DFT results

| Compound | Space group | Functional | Result |
|---|---|---|---|
| FeMn2SbO6 | P2_1/c | Boltzmann equation in r2SCAN+U | off-diagonal share of the phonon thermal conductivity at 300 K (Hubbard-corrected r2SCAN) 19.34 %; mean fractional phonon linewidth ⟨Γ/ω⟩ at T = 300 K from r²SCAN+U 3.2 % |
| Ga3IrTi2 | P6_3/mmc | r²SCAN | total magnetic moment per atom 0.33 μB/atom |